Simulation summary

SnTl2Cl5F (space group I4mm) was studied in r2SCAN + SOC, where its spin-orbit-induced spin splitting in the valence band equals 0.00 meV and its SOC-induced conduction-band spin splitting equals 0.00 meV.
Within r²SCAN, Pt4Rh5Ni (space group P4/mmm) is found to have an interband imaginary permittivity ε″ at 3 eV of 13 and an interband imaginary permittivity ε″ at 5 eV of 4.2.
BaSnTeO6 (space group P-31c) was studied in r²SCAN, where its ΔE(VB1–VB2) equals 0.00 eV.
Within r²SCAN, Zn6AgCu5 (space group Cmmm) is found to have an average atomic basin volume of copper from Bader analysis of 12.9 Å3, an average atomic basin volume of silver from Bader analysis of 16.8 Å3 and an average atomic basin volume of zinc from Bader analysis of 12.5 Å3.
Within r²SCAN, In5Ti2 (space group P4/mbm) is found to have a V_zz at the Ti nucleus of 2.09 ×10²¹ V/m², a Ti quadrupolar asymmetry parameter η_Q of 0.79, a Ti quadrupolar coupling magnitude of 12.5 MHz and a position of the highest-frequency peak in the titanium NQR spectrum of 2.50 MHz.
In5Pd3Ca2 (space group Cmc21) was studied in r²SCAN, where its ΔE_f equals -0.65 eV per atom.
RuAg3Ca2O6 (space group C2/m) was studied in r²SCAN, where its electron effective mass m_n* (density of states) equals 1.8 m₀, its N_c at 300 K equals 6.3e+19 per cm³, its energy offset of the next same-spin conduction band equals 0.53 eV, its hole effective mass m_p* equals 3.7 m₀, its valence-band density-of-states effective mass equals 5.0 m₀ and its VB effective density of states at 300 K equals 2.8e+20 per cm³.
Al6GaMg (space group Amm2) was studied in r²SCAN, where its volume per atom equals 16.6 Å³ per atom.
Within r2SCAN+rVV10, MgCsSb (space group P4/nmm) is found to have a ΔE(VB1–VB2) of 0.00 eV.
Within r²SCAN, Sr2MnN3 (space group Cmce) is found to have a V_zz at the Mn nucleus of 0.95 ×10²¹ V/m², a Mn quadrupolar asymmetry parameter η_Q of 0.64, a Mn quadrupolar coupling magnitude of 7.62 MHz and a position of the highest-frequency peak in the manganese NQR spectrum of 2.14 MHz.
Ni3YB2 (space group P6/mmm) was studied in r²SCAN, where its DOS at the Fermi level equals 0.62 per eV per atom.
SrCl2F2 (space group C2/m) was studied in r2SCAN shifted to the HSE06 gap, where its refractive index extrapolated to infinite wavelength equals 1.61, its high-frequency dielectric constant ε_∞ equals 2.60, its real part of the complex refractive index at 589 nm equals 1.64, its long-wavelength birefringence equals 0.376, its double refraction for 589 nm light equals 0.412 and its Abbe number (ν_d) equals 38.